formula & space group & case & theory & remark & result \\
\hline
bare Ge(100) p(2×2) surface with tilted dimers & - & Hf atom (bonded to 4 I, and to Ge of the surface) of intact adsorbed HfI4, surface concentration Γ = 0.78 nm⁻² & PBEsol ΔSCF on r2SCAN+rVV10 geometries & its lab check passed, but had no case like this; its calibration, in a metal, may not carry over; less sure, as electrons probably drifted into a level that the hole pulls down; less sure for a transition metal in a compound & EB(Hf 4f7/2) (adsorbate-free surface E_vac = 0, calibrated to one experimental line) 21.11 eV \\
Zn atom inserted into amorphous Zr2Al2O7 & - & most stable site in each amorphous cell, cell-averaged & DD-PBE0 on r2SCAN geometries & not checked against measurements; a learned potential made the glass; charge or spin leaves the guest in some cells & transition level ε(+2/0) measured from the VBM 4.52 eV \\
monoclinic YAl3N4 & Cm, #8 & substitutional vanadium on the Al site, ordered compound, not a random alloy, Wyckoff site 2a, 4 × N at d_avg = 1.95 Å & r2SCAN with HSE06 band edges & this method missed its lab check & most positive thermodynamically stable charge state 2 e \\
Mn_5/α-cristobalite SiO2(101), F coverage 4.9 per nm² & - & putative global minimum, unreacted with the surface & rev-vdW-DF2 & the same calculation in r2SCAN+rVV10 missed its lab check; a much lower form may have been missed; rests on an intact structure that is metastable against reacting with the surface; a cluster changed between flat and heaped in this method; the flat form may be barely stable, or a saddle; the flat form isn't level & cluster binding energy per atom vs. separated adatoms on the surface (positive = bound) 1.38 eV; binding energy of one atom to the rest of the adsorbed cluster, relative to an isolated adatom (positive if bound) 2.73 eV; cluster binding energy per atom with respect to atoms in vacuum (> 0 if bound) 1.52 eV; splitting energy into 3-atom + 2-atom adsorbed clusters 3.18 eV \\
gaseous MoCl(CO)4 & - & name: tetracarbonylchloromolybdenum & binary-encounter-Bethe (BEB) theory on G0W0 levels//ωB97X-D3(BJ) & not checked against measurements & ⟨σ_ion v⟩ for Maxwellian electrons at kT_e = 2 eV 7.3e-16 m³/s; ⟨σ_ion v⟩ for Maxwellian electrons at kT_e = 3 eV 4.9e-15 m³/s; ⟨σ_ion v⟩ for Maxwellian electrons at kT_e = 5 eV 2.8e-14 m³/s; ⟨σ_ion v⟩ for Maxwellian electrons at kT_e = 10 eV 1.4e-13 m³/s \\
reaction Sc(CH3C(O)CHC(CH2)O)(acac)* → Sc(acac)* + CH3C(O)CHC(CH2)O* on Sc/Si-terminated ScSi(010) (axes c < a < b) & - & acac: acetylacetonate & harmonic transition-state theory on optB88-vdW//rev-vdW-DF2 & the same calculation in rev-vdW-DF2 missed its lab check on barriers; only an estimate, as no saddle converged & log10(k1/s⁻¹), forward step, T = 200 °C -10.4; log10(k1/s⁻¹), forward step, T = 300 °C -6.4; log10(k1/s⁻¹), forward step, T = 400 °C -3.6; log10 of the reverse rate coefficient in s⁻¹ per surface site at 300 °C, for unit coverages of the reacting species 8.8 \\
amorphous In-Zn mixed oxide with a molar In-to-Zn ratio of 1:2 & - & O atom (bonded to 2 In and 2 Zn; 3.66 Å from the defect) at an O vacancy with one H 2.9 Å away (charge -1; as H on metal; the missing O was bonded to 1 In and 3 Zn; the metals nearest to the vacant site are Zn at 1.5 Å, Zn at 1.6 Å, Zn at 1.9 Å, In at 2.7 Å and In at 2.9 Å) & r2SCAN & such values missed their lab check; a learned potential made the glass; metals trap two of the electrons, and in HSE06 such forms are almost never as stable as charge +1 & ¹⁷O NMR quadrupolar coupling parameter C_Q 2.53 MHz; quadrupolar asymmetry parameter ηQ 0.71 \\
monoclinic zirconium(IV) oxide & P21/c, #14 & substitutional In on the Zr site (In_Zr), charge +1, spin 1, about C1 symmetry, nucleus: O with 3 Zr at 2.04 to 2.22 Å, 2.84 Å from the atom with the most spin & r2SCAN on HSE06 geometries & a lower, rearranged state exists & ¹⁷O nuclear quadrupole coupling e²Qq/h -1.32 MHz; spin density integrated over the atom's Voronoi cell 0.047 electrons \\
baddeleyite-type hafnium(IV) oxide & - & Al-La pair (Al_Hf–La_Hf), charge -1, spin 1/2, about C1 symmetry, nucleus: O with 3 Hf at 2.05 to 2.12 Å, 4.76 Å from the atom with the most spin & HSE06 & this charge is never the stable one & smallest-magnitude principal value of the ¹⁷O hyperfine tensor -1.60 MHz; intermediate-magnitude principal value of the ¹⁷O hyperfine tensor -1.73 MHz; principal component of A(¹⁷O) with the largest absolute value -11.5 MHz; core-polarization contribution to the ¹⁷O isotropic hyperfine coupling constant 2.53 MHz \\
bond-breaking step RhCl(CO)2* → Rh(CO)2* + chlorine adatom on rhodium (111) with a preadsorbed CH3 density of 6.0 nm⁻² & - & in-plane cell area 1.01 nm² & harmonic transition-state theory on r2SCAN+rVV10//rev-vdW-DF2 & the same calculation in rev-vdW-DF2 missed its lab check on clean surfaces' barriers; the layer rearranges into a higher form than its reference, and a lower one may exist; the search may have missed a lower arrangement of the layer; any barrier to entering the layer is left out; the slab's lower magnetic state isn't used; may be too fast, as any rise to the separated fragments isn't counted & log10 of the reactive sticking probability at 300 °C, assuming no blocking by the layer 0.0 \\
adsorbate-free GaAs(110) & - & etch step (*As)2(*AsF)GaF → the surface without it + GaF(g) (GaF leaving; once the site has reacted with 1 F2), simulation cell of 1.35 nm² & r2SCAN+rVV10 & not checked against measurements; it's only for a move to another site & reaction energy to the adsorbed products, before desorption 1.55 eV \\
cubic RuSi (ruthenium monosilicide) & Pm-3m, #221 & substitutional Cu on the Ru site (Cu_Ru) & optB86b-vdW on r2SCAN geometries & not checked against measurements & defect formation energy of dissolved Cu, chemical potentials fixed by bulk Cu and bulk Ru 2.44 eV \\